TiVW (space group Imma) / r²SCAN (remark: metallic, and in good metals electrons carry most of the heat) / Pugh's ratio B/G 3.81 / longitudinal wave speed cL 5.14 km/s / sound velocity vT (shear mode) 2.27 km/s / average elastic wave velocity vm 2.56 km/s / Debye temperature 303 K / κph,min 0.85 W/(m·K)